Computed values

compound  space group  case  theory  remark  result
amorphous SiCN:H with a hydrogen content of 39 at.% (simulation cell Si₃₆N₂₂C₂₈H₅₄)  -  reaction Si-H + HF → Si-F + H2 of one molecule with one Si-H bond, at one 1.5 Å bond picked for a low product, with the attacked Si bonded to 1 H, 2 N and 1 C, and the leaving H to 1 Si, in the product  r²SCAN+rVV10  the glass is a bond-switching model  distance from the attacked Si to the molecule's F 1.64 Å
the reaction MoOCl4(g) + 4 SiH3CH3(g) → MoSi2(s) + 2 SiCl2(g) + CO(g) + 15/2 H2(g) + 3 CH3(g)  -  -  CCSD(T) with measured sublimation enthalpies and rev-vdW-DF2's formation energy of the solid  -  reaction enthalpy at 298 K 5.27 eV
Ru(0001) with one hcp-bound O atom per four top-layer Ru atoms (2×2 periodicity)  -  Si atom (in C3H7ClSi; bonded to C and Cl, and to O and Ru of the surface) of reacted Si(nPr)Cl3 (split into C3H7ClSi (on O and Ru) and 2 × Cl (on Ru)), coverage = 0.99/nm2  r²SCAN on r²SCAN+rVV10 geometries  other products may be lower  Bader charge of Si (ground state) 2.24 e; Bader charge of Si (with the core hole, counting its charge) 1.50 e; adsorbate's gain of Bader electrons with the core hole (which overstates the charge transfer) 1.20
F atom loss from gaseous TiF(OH)₂ to form Ti(OH)₂  -  -  r²SCAN-D4//ωB97X-D3(BJ)  not checked against measurements  bond dissociation energy at 0 K 6.47 eV
Ag₃Sb  Pmmn, orthorhombic  r2SCAN-relaxed structure, a < c < b  LAK  -  product ρλ of resistivity and mean free path (constant mean free path, along a) 34.1 ×10⁻¹⁶ Ω m²; product ρλ of resistivity and mean free path (constant mean free path, along b) 48.6 ×10⁻¹⁶ Ω m²; product ρλ of resistivity and mean free path (constant mean free path, along c) 54.8 ×10⁻¹⁶ Ω m²; product ρλ of resistivity and mean free path (constant mean free path, from the conductivity's mean over directions) 44.0 ×10⁻¹⁶ Ω m²
a free-standing (101) film of 6 cation layers cut from rutile (P42/mnm) TiO2  -  2×1 cell, with 5 HF taken up on each face per 50 Å² cell  r²SCAN+rVV10  not checked against measurements  surface energy (mean of both faces, relative to the crystal and free HF at 0 K) -1.14 J/m²; energy change from the bare film (per HF taken up, negative if favorable) -1.621 eV
gaseous CCl2I  -  name: dichloroiodomethyl radical  r²SCAN-D4//ωB97X-D3(BJ)  not checked against measurements  vertical ionization energy 8.05 eV; vertical electron affinity 0.76 eV; adiabatic electron affinity 2.11 eV; anion vertical detachment energy 2.98 eV
H/Si(001)-(2×1)  -  reaction SiHSiH3(g) + H* → SiH2(SiH3)* (insertion in a surface bond) at a surface Ge atom next to Ge, 2.36 nm² supercell  RPBE//r²SCAN+rVV10  not checked against measurements; a structure isn't fully relaxed  reaction energy (from the separated reactants to the product) -2.43 eV
bixbyite In2O3  Ia-3  N on O's site next to N on O's site, charge +1, spin 1/2, about C2 symmetry, nucleus: In with 5 O at 2.11 to 2.24 Å and 1 N at 2.30 Å, 2.3 Å from the atom with the most spin, mean of 2 alike  HSE06  rough, as it's sensitive to the k-mesh; the isotropic part lacks core polarization  isotropic ¹¹⁵In hyperfine coupling a -41.5 MHz; axial ¹¹⁵In hyperfine coupling b (A∥ = a + 2b) 4.66 MHz
non-crystalline In-Zn oxide of metal composition In:Zn = 1:3  -  O atom (neighbours Zn at 2.00 Å (which has 4 O), Zn at 2.02 Å (4 O), Zn at 2.13 Å (4 O), In at 2.16 Å (5 O)), quenched structure 1, no defects, broadening of 1 eV, energy axis shifted so the ZnO peak matches experiment  r²SCAN with a full core hole  not checked against measurements; a learned potential made the glass  peak cross-section of the O K-edge absorption (1st of 2 peaks) 0.95 Mb; peak cross-section of the O K-edge absorption (2nd of 2 peaks) 1.09 Mb
amorphous HfO₂ with 6.7 F/nm²  -  ligand transfer F* + SiBr4 → Br* + SiFBr3, which hands Br to a top Hf atom (originally bonded to 5 F and 1 O), 1.19 nm² supercell  rev-vdW-DF2//r²SCAN+rVV10  r2SCAN+rVV10 missed its lab check on barriers; a higher saddle may lie on the way; one patch of a glass that a learned potential made; the barrier may be largely the molecule's release from another site; the surface is metastable, as it has a lower form  activation barrier (from the adsorbed state) 0.85 eV; transition-state energy (relative to the separated reactants) 0.25 eV; reverse barrier (from the adsorbed products) 0.90 eV; overall barrier (largest rise from any state to a later one, desorption included) 0.85 eV
periodic bulk crystal of InF₃  R-3c  etch reaction InF3(s) + 3 HCl(g) → InCl3(g) + 3 HF(g)  HSE06-D3(BJ)//r²SCAN+rVV10  only r2SCAN+rVV10 has a lab check's verdict  overall reaction energy per atom removed 1.23 eV
amorphous In-Ga-Zn oxide (In:Ga:Zn = 4:2:3)  -  O atom (bonded to 1 In, 2 Ga and 1 Zn; 3.42 Å from the defect) at an O vacancy holding one H (charge +1; as H on metal; the missing O was bonded to 2 In and 1 Ga; nearest metals Ga at 1.6 Å, In at 2.1 Å, In at 2.9 Å, In at 3.1 Å and Ga at 3.2 Å)  HSE06 on r²SCAN geometries  such values missed their lab check; a learned potential made the glass  quadrupole coupling C_Q of ¹⁷O 1.92 MHz
SiClI3 adsorbed on Si-terminated NbSi2(10-12)  -  -  rev-vdW-DF2  -  shortest bond from adsorbate I to surface Nb 3.02 Å; shortest bond from adsorbate I to surface Si 3.14 Å; Cl-Si bond length within the adsorbate 2.06 Å; longest Si-I bond length within the adsorbate 2.55 Å
an adlayer of OH on Si-terminated IrSi(011) (axes b < a < c)  -  1.57 nm² cell  optB88-vdW//rev-vdW-DF2  not checked against measurements; the surface itself rearranges; lies above a mixture of thinner and denser layers in rev-vdW-DF2; the thin slab's top layer has slid  mean formation energy per adsorbate (15.3 per nm², against H2O(g) and H2(g)) -0.54 eV
CaMgSi₂O₆ (amorphous)  -  reaction Mg-O + H2O → Mg-OH + H-O of one molecule with one Mg-O bond, at one 2.1 Å bond picked for a low transition state, with the attacked Mg bonded to 4 O, and the leaving O to 1 Si, 1 Mg and 2 Ca at angles of 92°, 97° and 110° to the bond  PBE0-D3(BJ) on r²SCAN+rVV10 geometries  the same calculation in r2SCAN+rVV10 missed its lab check on reaction energies; a learned potential made the glass; other bonds change too; the search is unsure in glasses with a metal; the molecule falls apart with next to no barrier; includes a lasting rearrangement of the glass  reaction energy (from the free gas and the empty glass, negative if favourable) -0.52 eV